Q: What does r2SCAN+rVV10 give for a shorted capacitor of polar (Pca21) Hf0.5Zr0.5O2 (001) on Ti-ended TiN(111) and under Ta-ended TaN(111) (8 cation planes thick, ordered alloy, rock-salt TiN and rock-salt TaN strained to fit the film, abrupt single-domain model, polarization counted from cubic fluorite, polarized away from the top interface) (remark: not checked against measurements; an electrode reconstructed; the film became distorted at an interface)?
A: The Ez in the film (+z along the out-of-plane polarization) is -3.8 MV/cm.

Task: estimate the LAK on r2SCAN geometries result for an O atom (bonded to 1 Ga and 3 Zn; 3.06 Å from the defect) at an O vacancy holding two H (charge 0; as two H on metals; the missing O was bonded to 2 In, 1 Ga and 1 Zn; nearest metals In at 2.0 Å, In at 2.2 Å, Ga at 2.3 Å, Zn at 2.8 Å and Ga at 3.3 Å) in amorphous indium gallium zinc oxide with an atomic ratio of In:Ga:Zn = 3:1:2 (remark: such values missed their lab check; a learned potential made the glass; includes a lasting rearrangement of the glass).
Answer: nuclear quadrupole coupling constant C_Q of ¹⁷O -2.46 MHz

Q: What does HSE06 ΔSCF give for an added N atom (bonded to 1 In at 2.07 Å and 3 Hf at 2.12 to 2.25 Å; 1.5 Å into the amorphous HfO2 from the interface) at an O vacancy with 2 N in place of 2 O beside it (charge +3; spin moment 1 μB; 1.0 Å into the amorphous In2O3 from the interface) in a stack of a-HfO2/a-In2O3 stack (remark: atoms' shifts narrowly missed their lab check; one small model of the interface; the mean of any spin-split line; includes a wider rearrangement of the stack; an unsure alignment; atoms move off their sites; the defect has rebonded away from its first site)?
A: The N 1s core-electron binding energy (CEBE) relative to Ev of amorphous In2O3, after one-point calibration to experiment is 393.77 eV.

Q: What does rev-vdW-DF2 give for one Pd atom filling a single Co vacancy 0.9 Å beneath the Co/Si-terminated (100) facet of CoSi (remark: this method missed its lab check on pure metals)?
A: The segregation energy relative to the equivalent site 4.3 Å below the surface (negative if this site is favored) is -0.64 eV.

Task: estimate the DD-PBE0 on HSE06 geometries result for In on Hf's site next to Ti on Hf's site in monoclinic HfO2 (P21/c) (charge 0, spin 1/2, about C1 symmetry, nucleus: Ti with 7 O at 1.89 to 2.27 Å, part of the defect, 2.05 Å from the atom with the most spin) (remark: transition-metal guests' couplings missed their lab check; a lower, rearranged state exists; much of the isotropic part may be the PAW potential's error; the orbital term is left out, and may be large).
Answer: isotropic part of the ⁴⁷Ti hyperfine tensor 3.41 MHz

Task: estimate the LC-ωPBE-D3(BJ)/SMD//B3LYP-D4 result for rupture of the Si–O linkage of Si(OH)F2-OSi(OH)3 (a molecular model of SiO2) in water on attack by HO2⁻ (whose O–O linkage stays intact) (3 extra explicit H2O, [etchant] = 1 M, associative pathway) (remark: this method missed its lab check).
Answer: activation free energy at 25 °C (largest rise from the reactants or any earlier minimum, on or off the pathway) 75.2 kJ/mol and log10 of the per-bond transition state theory rate in s⁻¹ at 25 °C in 1 M etchant -0.4

Task: estimate the ωB97X-D3(BJ) result for the reactant complex of the gas-phase ligand exchange Ru(acac)2(CO)2 + Al(CH3)3 → Ru(acac)(CH3)(CO)2 + Al(acac)(CH3)2 (singlet; acac: acetylacetonate).
Answer: relative entropy at 298 K and 1 bar (vs. separated reactants) -205.7 J/(mol K) and net Hirshfeld charge on the first reactant moiety 0.37 e

Q: What does PBEsol on HSE06 geometries give for a Cr atom occupying a Ti lattice site in tetragonal strontium titanate (I4/mcm, no. 140) (charge +1, spin 1/2, about C1 symmetry, nucleus: Sr with 12 O at 2.65 to 2.95 Å, 3.31 Å from the atom with the most spin) (remark: some of the distortion may be the host's own; the isotropic part lacks core polarization)?
A: The a_iso(⁸⁷Sr) is -0.60 MHz and the ⁸⁷Sr anisotropic hyperfine coupling b (A∥ = a + 2b) is -0.16 MHz.